Computed values

Compound  Symmetry  Theory  Refractive index n (λ → ∞)  High-frequency dielectric constant  589 nm refractive index  V_d  Energy at which direct absorption first reaches 1 per micrometre [eV]  Calculated offset of the absorption onset above the band gap [eV]
cubic Rb₂NaCoH₆  Fm3̄m  r2SCAN shifted to the HSE06 gap  1.74  3.04  1.78  31  5.41  1.56